Simulation summary

Ba₅Sr₄Mg (101) (space group P4/mmm, tetragonal), 17.2 Å thick film by r2SCAN meta-GGA -> work function 2.40 eV
Ba2CuZn (space group P63/mmc) by HSE06 hybrid DFT (remark: doubtful: it includes the strain energy of another functional's geometry) -> formation energy -0.12 eV per atom
Pd₈AgTe₂ (100) (space group C2/m, monoclinic), 13.8 Å thick film by r2SCAN-L -> density of states within about 0.2 eV of the Fermi level 0.542 states/eV per atom
Fe2Ni7 (space group P-62m) by rev-vdW-DF2 -> density of states within about 0.4 eV of the Fermi level 1.099 states/eV per atom, spin polarisation near the Fermi level -47.01 %, largest spin moment on one atom 2.612 μB
CaGa₃Al (space group I4mm, tetragonal), neutral vacancy on the aluminum sublattice, 25-atom host supercell by HSE06 hybrid DFT -> density of states within about 0.4 eV of the Fermi level 0.280 states/eV per atom
ScAlGe (space group I4/mmm, tetragonal), substitutional zinc impurity at the germanium site, site fraction 1/10 by DFT (PBEsol) -> density of states within about 0.4 eV of the Fermi level 0.399 states/eV per atom
HgAl₂Po₄ (space group I-4, tetragonal) by DD-r2SCANH -> calculated widest gap near the Fermi level 1.014 eV, calculated gap between filled and empty levels 1.014 eV
SrY2F8 (space group P4/mmm), neutral F vacancy, 33-atom cell by DSH -> calculated widest gap near the Fermi level 8.213 eV, calculated gap between filled and empty levels 3.725 eV, net spin moment of the cell 1 μB, largest spin moment on one atom 0.053 μB
Mg₃WN₄ (space group C2/m, monoclinic) by PET-OMat-S+D3(BJ) (machine-learned potential) -> volume 12.0 Å³ per atom
CoSn₂, (100) thin film, ca. 13 Å thick, outermost tin exchanged for scandium by DFT-LDA -> density of states within about 0.2 eV of the Fermi level 0.582 states/eV per atom
Mn₂B (space group I4/mcm, tetragonal) by r2SCAN meta-GGA -> density of states within about 0.4 eV of the Fermi level 0.930 states/eV per atom
Ti₂Ni (space group Fd-3m, cubic), substitutional indium impurity at the titanium site (6-fold site), site fraction 1/16 by SevenNet-l3i5 (machine-learned potential) -> substitution energy 0.53 eV
Ir₅Rh₄Co (101) (space group P4/mmm, tetragonal), 10.6 Å thick film by PET-OMat-S (machine-learned potential) -> surface energy 2.53 J/m²
Hf₂RuRh (110) (space group Fm-3m, cubic), 6.8 Å thick film by DFT (PBEsol) (remark: doubtful) -> density of states within about 0.2 eV of the Fermi level 0.617 states/eV per atom
NbRu2Al (space group Fm-3m), Bi substituting for Al, 1 in 8 by SCAN -> density of states within about 0.4 eV of the Fermi level 0.619 states/eV per atom
Pb3O4 (space group P42/mbc) by DD-RSH-CAM -> calculated widest gap near the Fermi level 2.682 eV, calculated gap between filled and empty levels 2.682 eV [experiment: band gap = 2.1 eV (n-type)]